Relaxed structures from a DFT study of Mg on Zn's site at the S core of the 30° Shockley partial in ZnS (F-43m)

They can include metastable forms and reference structures, such as a clean host or a free molecule. Learned potentials proposed many of the starting structures, and made any amorphous part.

The defect in the dipole's cell (MgS288Zn287, charge +1, net moment 1 μB), relaxed in r2SCAN:
576
Lattice="20.4859 -18.6917 0.9476 19.2474 18.6917 -1.1336 0 0 15.2456" pbc="T T T"
Zn 12.668 9.68 -0.472
Zn 25.893 9.755 -0.52
S 12.692 12.038 -0.467
S 25.884 12.067 -0.475
S 21.547 5.834 -0.368
Zn 17.094 6.57 -0.374
Zn 23.726 6.636 -0.424
S 17.093 8.913 -0.405
S 23.706 8.955 -0.439
Zn 19.293 9.703 -0.396
S 19.312 12.04 -0.375
Zn 14.912 12.796 -0.392
Zn 21.513 12.84 -0.399
Zn 21.609 3.509 -0.285
S 21.55 15.173 -0.333
Zn 17.182 15.934 -0.301
S 24.028 -0.398 -0.081
Zn 19.639 0.389 -0.091
Zn 26.155 0.445 -0.109
Zn 17.584 -2.737 0.103
Zn 24.202 -2.735 0.109
S 15.42 -3.545 0.201
S 28.752 -3.438 0.214
Zn 15.46 -5.859 0.271
Zn 28.737 -5.823 0.299
S 13.282 -6.678 0.407
Zn 11.015 -2.836 0.529
Zn 30.993 -2.776 0.537
Zn 8.842 -5.871 0.573
S 35.445 -3.547 0.626
S 8.813 -3.565 0.656
Zn 4.507 -2.709 0.756
S 31.183 -0.399 0.81
S 37.777 -0.415 0.757
Zn 35.609 0.381 0.804
S 4.585 -0.373 0.863
Zn 2.416 0.413 0.916
Zn 8.888 0.378 0.867
S 10.931 -0.594 0.979
S 35.745 2.71 0.988
Zn 4.814 3.53 1.082
Zn 31.469 3.601 1.117
S 9.265 2.701 1.154
S 31.444 5.894 1.19
Zn 7.106 6.618 1.225
Zn 29.256 0.629 1.316
S 29.253 2.874 1.348
Zn 11.538 3.375 1.399
S 11.543 5.756 1.384
Zn 27.015 6.685 1.359
S 13.77 8.896 1.44
S 27.006 8.987 1.375
Zn 24.799 12.86 1.441
S 18.229 5.813 1.538
S 24.847 5.858 1.479
Zn 13.755 6.537 1.473
Zn 20.42 6.602 1.535
S 20.404 8.933 1.509
Zn 15.978 9.675 1.497
Zn 22.597 9.732 1.472
S 16.006 12.023 1.514
S 22.603 12.058 1.5
Zn 18.214 12.811 1.534
S 16.099 2.686 1.573
S 22.732 2.72 1.63
Zn 18.285 3.476 1.614
Zn 24.882 3.545 1.554
S 18.261 15.151 1.6
Zn 20.47 15.958 1.583
S 14.194 -0.466 1.837
S 20.746 -0.4 1.831
S 27.325 -0.38 1.825
Zn 16.326 0.352 1.809
Zn 22.905 0.398 1.812
S 23.075 -15.944 2.022
S 18.701 -3.512 2.019
S 25.358 -3.482 2.034
Zn 20.881 -2.731 1.987
Zn 18.706 -15.176 2.061
S 18.762 -12.846 2.135
S 25.367 -12.82 2.104
Zn 20.968 -12.052 2.099
S 20.986 -9.716 2.124
Zn 23.19 -8.939 2.119
S 23.186 -6.596 2.088
Zn 18.753 -5.84 2.102
Zn 25.389 -5.836 2.12
Zn 14.301 -2.762 2.111
Zn 27.566 -2.748 2.082
Zn 14.412 -12.051 2.225
S 27.617 -9.719 2.176
Zn 16.59 -8.95 2.184
S 16.567 -6.631 2.177
S 29.85 -6.604 2.221
S 14.395 -9.744 2.276
Zn 29.834 -8.973 2.266
Zn 12.175 -5.947 2.331
Zn 9.965 -8.951 2.406
Zn 32.076 -5.884 2.381
S 12.17 -3.663 2.359
S 32.115 -3.52 2.446
S 9.951 -6.647 2.461
Zn 34.356 -2.774 2.535
S 5.569 -3.51 2.65
Zn 7.773 -2.712 2.582
S 34.488 -0.425 2.7
Zn 32.358 0.427 2.739
Zn 38.877 0.391 2.674
S 1.317 -0.394 2.815
S 7.775 -0.388 2.753
Zn 5.644 0.426 2.799
Zn 34.697 3.521 2.906
S 32.482 2.736 3.007
S 5.906 2.756 2.99
Zn 8.164 3.475 3.06
S 8.206 5.83 3.135
Zn 30.346 6.673 3.112
S 10.451 8.922 3.236
S 12.747 2.649 3.347
Zn 28.116 3.64 3.267
S 28.138 5.925 3.254
Zn 10.438 6.554 3.274
Zn 12.666 9.676 3.338
Zn 25.896 9.759 3.291
S 12.692 12.035 3.344
S 25.892 12.071 3.333
S 14.898 5.793 3.391
S 21.546 5.833 3.442
Zn 17.1 6.573 3.436
Zn 23.725 6.636 3.387
S 17.093 8.915 3.406
S 23.708 8.956 3.371
Zn 19.294 9.703 3.415
S 19.31 12.04 3.437
Zn 14.911 12.795 3.42
Zn 21.511 12.839 3.413
S 19.431 2.713 3.536
S 26.005 2.749 3.465
Zn 14.946 3.448 3.456
Zn 21.605 3.506 3.525
S 21.546 15.17 3.48
Zn 17.181 15.933 3.514
S 17.454 -0.407 3.738
S 24.027 -0.398 3.735
Zn 13.093 0.335 3.712
Zn 19.615 0.387 3.716
Zn 26.155 0.444 3.704
Zn 21.987 -15.164 3.932
S 22.012 -3.5 3.906
Zn 17.578 -2.731 3.917
Zn 24.202 -2.736 3.922
S 11.003 -0.582 3.917
S 19.776 -15.967 3.96
S 22.058 -12.828 4.001
Zn 24.27 -12.047 4.009
S 24.3 -9.703 4.027
Zn 19.883 -8.944 4.033
S 19.866 -6.612 4.011
S 26.525 -6.582 4.036
Zn 22.061 -5.837 3.99
S 15.412 -3.537 4.02
S 28.753 -3.438 4.025
S 15.477 -12.851 4.124
Zn 17.682 -12.057 4.05
S 17.684 -9.731 4.086
Zn 26.513 -8.94 4.073
Zn 15.454 -5.854 4.087
Zn 28.737 -5.824 4.11
Zn 13.294 -8.982 4.198
S 13.28 -6.68 4.233
S 11.078 -9.717 4.299
Zn 11.054 -2.845 4.25
Zn 30.993 -2.776 4.349
Zn 8.849 -5.857 4.379
S 35.444 -3.549 4.438
S 8.839 -3.549 4.457
Zn 4.501 -2.713 4.569
S 31.183 -0.399 4.622
S 37.778 -0.416 4.576
Zn 35.61 0.38 4.619
S 4.558 -0.378 4.689
Zn 2.398 0.415 4.736
Zn 9.019 0.361 4.652
S 35.745 2.708 4.802
Zn 4.811 3.533 4.895
Zn 31.469 3.605 4.93
S 9.308 2.687 4.965
S 31.445 5.899 5.004
Zn 7.105 6.617 5.032
Zn 29.258 0.632 5.128
S 29.254 2.876 5.161
Zn 11.571 3.377 5.215
S 11.553 5.758 5.192
Zn 27.016 6.69 5.17
S 27.009 8.994 5.186
Zn 24.807 12.867 5.25
S 18.235 5.82 5.35
S 24.848 5.86 5.29
Zn 13.761 6.544 5.286
Zn 20.426 6.607 5.346
S 13.773 8.901 5.252
S 20.409 8.938 5.32
Zn 15.981 9.679 5.309
Zn 22.602 9.737 5.283
S 16.008 12.025 5.326
S 22.61 12.063 5.31
Zn 18.217 12.813 5.347
S 16.11 2.703 5.39
S 22.73 2.721 5.44
Zn 18.297 3.485 5.429
Zn 24.88 3.546 5.365
S 18.265 15.153 5.413
Zn 20.476 15.959 5.398
S 20.731 -0.398 5.64
S 27.328 -0.379 5.637
Zn 16.329 0.374 5.624
Zn 22.893 0.398 5.622
S 14.175 -0.417 5.675
S 23.072 -15.942 5.834
S 18.693 -3.507 5.833
S 25.361 -3.482 5.845
Zn 20.875 -2.729 5.799
Zn 18.706 -15.177 5.875
S 18.763 -12.847 5.947
S 25.365 -12.818 5.915
Zn 20.968 -12.053 5.912
S 20.988 -9.718 5.935
Zn 23.191 -8.94 5.931
S 23.189 -6.597 5.9
Zn 18.75 -5.836 5.915
Zn 25.39 -5.835 5.931
Zn 14.28 -2.737 5.907
Zn 27.568 -2.747 5.893
Zn 14.411 -12.04 6.043
S 27.617 -9.719 5.985
Zn 16.588 -8.943 5.999
S 16.561 -6.622 5.994
S 29.85 -6.604 6.032
S 14.392 -9.731 6.103
Zn 29.834 -8.974 6.075
Zn 12.166 -5.889 6.134
S 12.14 -3.593 6.146
Zn 9.968 -8.938 6.216
Zn 32.076 -5.884 6.192
S 9.955 -6.632 6.269
S 32.114 -3.521 6.257
Zn 34.356 -2.774 6.347
Zn 7.793 -2.7 6.384
S 5.585 -3.503 6.454
S 7.835 -0.377 6.513
S 34.487 -0.426 6.513
Zn 38.883 0.39 6.493
S 1.324 -0.394 6.643
Zn 5.692 0.421 6.578
Zn 32.358 0.428 6.551
Zn 34.698 3.523 6.718
S 32.483 2.738 6.819
S 5.922 2.755 6.792
Zn 8.179 3.475 6.857
S 8.211 5.831 6.938
Zn 30.348 6.687 6.924
S 10.453 8.926 7.045
Zn 28.117 3.647 7.078
S 28.141 5.934 7.065
Zn 10.441 6.558 7.079
Zn 12.668 9.679 7.15
Zn 25.899 9.765 7.102
S 25.896 12.078 7.144
S 12.757 2.681 7.169
S 14.905 5.806 7.205
Zn 17.107 6.581 7.249
Zn 23.728 6.64 7.199
S 17.099 8.922 7.218
S 23.711 8.96 7.183
Zn 19.3 9.709 7.227
S 12.693 12.037 7.155
S 19.319 12.046 7.248
Zn 14.912 12.797 7.231
Zn 21.521 12.845 7.224
S 26.006 2.753 7.276
Zn 14.956 3.462 7.274
Zn 21.606 3.508 7.338
S 21.549 5.835 7.255
S 21.565 15.177 7.291
Zn 17.182 15.933 7.325
S 19.432 2.714 7.351
S 24.029 -0.397 7.54
Zn 19.603 0.387 7.529
Zn 26.155 0.448 7.513
S 10.964 -0.537 7.632
S 17.434 -0.4 7.556
Zn 13.015 0.364 7.552
Zn 21.99 -15.165 7.746
S 22.013 -3.5 7.713
Zn 17.564 -2.726 7.728
Zn 24.203 -2.735 7.732
S 19.779 -15.967 7.773
S 22.059 -12.829 7.814
Zn 24.271 -12.047 7.822
S 24.301 -9.703 7.839
Zn 19.885 -8.944 7.843
S 19.869 -6.613 7.818
S 26.525 -6.581 7.847
Zn 22.063 -5.837 7.8
S 15.387 -3.511 7.827
S 28.753 -3.437 7.836
S 15.479 -12.85 7.936
Zn 17.684 -12.058 7.861
S 17.688 -9.733 7.894
Zn 26.513 -8.938 7.882
Zn 15.443 -5.832 7.898
Zn 28.738 -5.822 7.919
Zn 13.284 -8.934 8.013
S 11.079 -9.701 8.111
S 13.256 -6.623 8.054
Zn 11.033 -2.743 8.063
Zn 8.852 -5.845 8.188
S 35.445 -3.547 8.25
Zn 30.993 -2.775 8.16
S 8.842 -3.54 8.266
Zn 4.525 -2.706 8.377
S 31.181 -0.397 8.433
S 37.777 -0.416 8.389
Zn 9.074 0.392 8.441
Zn 35.609 0.38 8.43
S 4.623 -0.371 8.499
Zn 2.446 0.41 8.549
S 35.747 2.708 8.612
Zn 4.824 3.526 8.699
Zn 31.469 3.608 8.74
S 9.304 2.719 8.777
S 31.445 5.903 8.813
Zn 7.107 6.622 8.834
Zn 29.257 0.635 8.938
S 29.254 2.879 8.971
Zn 11.564 3.402 9.023
S 11.553 5.777 9.004
Zn 27.019 6.699 8.982
S 27.014 9.003 8.999
S 24.852 5.866 9.102
Zn 13.765 6.55 9.099
S 13.776 8.907 9.064
S 20.413 8.941 9.131
Zn 15.984 9.682 9.12
Zn 22.606 9.742 9.095
S 16.011 12.029 9.137
S 22.618 12.069 9.123
Zn 24.817 12.875 9.063
S 16.108 2.705 9.208
Zn 18.297 3.485 9.245
Zn 24.884 3.551 9.176
S 18.236 5.821 9.162
Zn 20.427 6.61 9.158
Zn 18.22 12.815 9.157
S 18.27 15.155 9.223
Zn 20.482 15.96 9.205
S 22.734 2.724 9.252
S 20.743 -0.399 9.438
S 27.327 -0.378 9.447
Zn 22.902 0.401 9.427
S 14.136 -0.407 9.493
Zn 16.302 0.377 9.451
S 23.085 -15.945 9.643
S 18.694 -3.51 9.633
Zn 20.876 -2.73 9.606
Zn 18.708 -15.177 9.687
S 25.37 -12.822 9.725
Zn 20.97 -12.053 9.724
S 20.99 -9.718 9.747
Zn 23.193 -8.939 9.743
S 23.19 -6.596 9.711
Zn 18.751 -5.838 9.721
Zn 25.391 -5.835 9.742
S 25.361 -3.481 9.656
Zn 14.264 -2.724 9.73
Zn 27.568 -2.746 9.704
S 18.765 -12.847 9.758
Zn 14.409 -12.032 9.849
S 27.618 -9.715 9.793
Zn 16.59 -8.945 9.803
S 16.563 -6.625 9.79
S 29.85 -6.6 9.842
S 14.39 -9.722 9.902
Zn 29.834 -8.968 9.883
Zn 9.971 -8.92 10.029
Zn 32.077 -5.882 10.003
Zn 12.145 -5.811 9.965
S 12.091 -3.498 9.998
S 9.953 -6.612 10.085
S 32.115 -3.519 10.068
Zn 34.356 -2.773 10.158
Zn 7.818 -2.704 10.197
S 5.604 -3.492 10.271
S 7.943 -0.373 10.334
S 34.485 -0.425 10.324
Zn 38.891 0.39 10.299
S 1.335 -0.393 10.441
Zn 5.766 0.416 10.399
Zn 32.356 0.429 10.361
Zn 34.697 3.523 10.526
S 32.482 2.738 10.628
S 5.93 2.754 10.602
Zn 8.17 3.505 10.662
S 8.208 5.854 10.747
Zn 30.348 6.687 10.734
Zn 28.117 3.647 10.889
S 28.141 5.934 10.876
Zn 10.438 6.579 10.886
S 10.452 8.941 10.855
Zn 25.903 9.774 10.915
S 12.732 2.669 10.974
S 14.9 5.796 11.017
Zn 23.73 6.644 11.01
S 17.098 8.919 11.029
S 23.715 8.965 10.995
Zn 12.67 9.685 10.962
Zn 19.298 9.708 11.037
S 12.694 12.042 10.967
S 25.904 12.088 10.96
Zn 14.914 12.799 11.042
Zn 21.52 12.845 11.034
S 26.007 2.753 11.087
Zn 14.939 3.447 11.088
Zn 21.611 3.512 11.149
S 21.552 5.839 11.066
Zn 17.101 6.577 11.06
S 19.318 12.045 11.059
S 21.564 15.177 11.101
Zn 17.184 15.935 11.134
S 19.438 2.717 11.163
S 17.473 -0.406 11.34
Zn 19.631 0.39 11.328
Zn 26.155 0.448 11.324
S 24.028 -0.396 11.351
Zn 12.982 0.341 11.366
S 22.012 -3.499 11.522
Zn 17.569 -2.732 11.532
Zn 24.203 -2.734 11.543
S 19.784 -15.967 11.583
Zn 21.997 -15.167 11.554
S 22.063 -12.83 11.624
Zn 24.275 -12.049 11.631
S 19.868 -6.612 11.627
Zn 22.062 -5.836 11.61
S 15.4 -3.54 11.615
S 28.753 -3.437 11.648
S 15.479 -12.85 11.739
Zn 17.684 -12.057 11.67
S 17.687 -9.732 11.702
S 24.303 -9.704 11.65
Zn 19.885 -8.944 11.653
Zn 26.515 -8.939 11.694
S 26.526 -6.581 11.658
Zn 15.451 -5.853 11.699
Zn 28.738 -5.823 11.732
Zn 13.283 -8.935 11.813
S 13.256 -6.624 11.846
S 11.079 -9.701 11.92
Zn 8.861 -5.829 12.009
Zn 30.993 -2.775 11.971
Zn 11.05 -2.697 11.969
S 8.862 -3.517 12.093
S 35.447 -3.545 12.06
Zn 4.522 -2.705 12.186
S 31.181 -0.398 12.244
S 37.779 -0.415 12.194
Zn 35.611 0.381 12.239
S 4.627 -0.369 12.289
Zn 2.448 0.41 12.348
Zn 9.046 0.411 12.272
S 11.124 -0.462 12.411
S 35.748 2.709 12.421
Zn 4.825 3.526 12.51
S 9.274 2.742 12.582
Zn 31.469 3.605 12.55
S 31.445 5.899 12.622
Zn 29.256 0.632 12.748
Zn 7.108 6.623 12.652
S 29.253 2.877 12.782
Zn 11.534 3.424 12.816
S 11.545 5.793 12.807
Zn 27.018 6.693 12.793
S 27.011 8.997 12.81
S 24.85 5.863 12.913
Zn 13.761 6.55 12.909
S 13.775 8.906 12.875
S 20.409 8.94 12.943
Zn 15.983 9.681 12.931
Zn 22.602 9.739 12.905
S 16.01 12.027 12.948
S 22.611 12.066 12.934
Zn 24.808 12.87 12.875
S 16.113 2.698 13.016
Zn 24.884 3.549 12.987
S 18.234 5.822 12.973
Zn 20.425 6.609 12.969
Zn 18.219 12.814 12.967
S 18.267 15.154 13.033
Zn 20.478 15.96 13.014
S 22.734 2.723 13.064
Zn 18.297 3.489 13.054
S 14.293 -0.464 13.234
Zn 22.902 0.4 13.241
S 20.742 -0.397 13.254
S 27.326 -0.379 13.258
Zn 16.4 0.374 13.253
S 18.696 -3.511 13.442
Zn 20.877 -2.728 13.416
S 23.086 -15.945 13.454
Zn 18.709 -15.177 13.495
S 25.372 -12.823 13.536
Zn 20.97 -12.053 13.533
S 23.188 -6.597 13.522
Zn 18.751 -5.838 13.531
S 25.36 -3.482 13.467
Zn 14.311 -2.76 13.537
Zn 27.567 -2.747 13.516
S 18.764 -12.847 13.568
S 20.988 -9.717 13.557
S 27.618 -9.714 13.608
Zn 16.59 -8.948 13.613
Zn 23.192 -8.939 13.553
S 16.565 -6.629 13.6
Zn 25.391 -5.836 13.554
Zn 14.41 -12.042 13.654
S 14.392 -9.733 13.699
Zn 29.835 -8.97 13.7
S 29.85 -6.6 13.656
Zn 9.97 -8.932 13.84
Zn 12.165 -5.87 13.784
Zn 32.077 -5.882 13.816
S 12.143 -3.57 13.843
S 9.957 -6.625 13.898
S 32.115 -3.519 13.879
Zn 34.356 -2.773 13.968
Zn 7.794 -2.703 14.013
S 5.585 -3.498 14.084
S 7.861 -0.373 14.149
S 34.487 -0.425 14.133
Zn 38.888 0.391 14.106
S 1.331 -0.392 14.242
Zn 5.703 0.421 14.22
Zn 32.357 0.427 14.172
Zn 34.697 3.521 14.337
S 32.482 2.736 14.439
S 5.914 2.755 14.422
Zn 8.16 3.498 14.487
Zn 30.347 6.675 14.545
S 8.206 5.847 14.566
Zn 28.116 3.641 14.7
S 28.138 5.927 14.687
Zn 10.439 6.562 14.708
S 10.452 8.929 14.671
S 12.697 2.694 14.754
S 14.893 5.786 14.826
S 26.005 2.75 14.898
Zn 14.923 3.433 14.888
Mg 12.826 0.248 15.017
S 19.437 2.713 14.973
S 17.485 -0.41 15.18
S 22.011 -3.499 15.335
S 19.781 -15.966 15.394
Zn 21.994 -15.166 15.363
S 22.061 -12.829 15.435
Zn 24.274 -12.049 15.442
S 19.866 -6.611 15.44
Zn 22.061 -5.837 15.422
S 15.478 -12.851 15.55
Zn 17.682 -12.058 15.481
S 17.685 -9.732 15.515
S 24.301 -9.704 15.462
Zn 19.883 -8.943 15.464
Zn 26.514 -8.94 15.508
S 26.525 -6.582 15.471
Zn 13.294 -8.98 15.622
S 11.078 -9.715 15.73
